Calculated properties

Q: What does r2SCAN meta-GGA give for a Ga atom (bonded to 5 O; 3.99 Å from the defect) at interstitial H (charge +1; as a hydroxyl; nearest metals Ga at 2.4 Å, Ga at 2.4 Å, Ga at 3.0 Å, Ga at 3.1 Å and In at 3.4 Å) in amorphous ternary oxide containing indium and gallium in a mole ratio of 1 to 2 (remark: such values missed their lab check; a learned potential made the glass)?
A: The gallium-71 quadrupolar coupling C_Q is 8.4 MHz and the asymmetry η<sub>Q</sub> of the quadrupole coupling tensor is 0.77.

Q: What does PBEsol on r2SCAN geometries give for a Cr<sub>Nb</sub> center in NbSi<sub>2</sub> [P6<sub>2</sub>22] (remark: not checked against measurements)?
A: The solution energy of Cr relative to bulk Cr and bulk Nb is 1.29 eV.